DFT results

a-SiO2 (4.1 OH/nm²), C atom (in C2H4O; bonded to 3 H and C) of reacted MeCHO (inserted into a surface Si-O bond), adsorbate coverage of 0.69 per nm² by HSE06 ΔSCF on r2SCAN+rVV10 geometries (remark: not checked against measurements; one small patch, and a learned potential made the glass; the surface is metastable, as it has a lower form; other products may be lower) => core-level C 1s binding-energy shift (relative to C bonded to 3 H and C in gaseous MeCHO) -1.01 eV
OH-terminated m-HfO2(001) (7.6 bridging OH nm⁻²), C atom (in C9H24HfN3; bonded to 3 H and N; one of 3 alike) of the adsorbed product of the step O-H* + Hf(NEtMe)4 → O-Hf(NEtMe)3* + HNEtMe, adsorbate coverage of 0.95 per nm² by r2SCAN ΔSCF on r2SCAN+rVV10 geometries (remark: not checked against measurements; the product may have lower forms) => C 1s core-level shift relative to C bonded to 3 H and one N in gas-phase Hf(NEtMe)4 -0.64 eV, C 1s core-level shift in the initial-state approximation, referenced to C bonded to 3 H and one N in the free Hf(NEtMe)4 molecule 0.47 eV, relaxation contribution to the C 1s chemical shift, referenced to C bonded to 3 H and one N in the free Hf(NEtMe)4 molecule -1.11 eV
bare β-Ga2O3(010), C atom (in C2H5S; bonded to 2 H, C and S) of reacted EtSH (split into C2H5S (on Ga) and H (on O)), coverage 0.73 per nm² by r2SCAN ΔSCF on r2SCAN+rVV10 geometries (remark: not checked against measurements; the surface is metastable, as it has a lower form; other products may be lower) => core-level C 1s binding-energy shift (relative to C bonded to 2 H, C and S in gaseous EtSH) -0.57 eV, initial-state part of the C 1s shift (relative to C bonded to 2 H, C and S in gaseous EtSH) 0.83 eV, final-state (screening) part of the C 1s shift (relative to C bonded to 2 H, C and S in gaseous EtSH) -1.40 eV
pristine am-InGaZnO4 surface, C atom (in C9H17N2Zr; bonded to H, 2 C and Zr; one of 5 alike) of reacted ZrCp(NMe2)3 (split into C9H17N2Zr (on O and Zn) and C2H6N (on Ga)), adsorbate coverage of 0.86 per nm² by r2SCAN ΔSCF on r2SCAN+rVV10 geometries (remark: not checked against measurements; one small patch, and a learned potential made the glass; other products may be lower) => core-level C 1s binding-energy shift (relative to C bonded to H, 2 C and Zr in gaseous ZrCp(NMe2)3) 1.39 eV, initial-state part of the C 1s shift (relative to C bonded to H, 2 C and Zr in gaseous ZrCp(NMe2)3) 2.18 eV, final-state (screening) part of the C 1s shift (relative to C bonded to H, 2 C and Zr in gaseous ZrCp(NMe2)3) -0.79 eV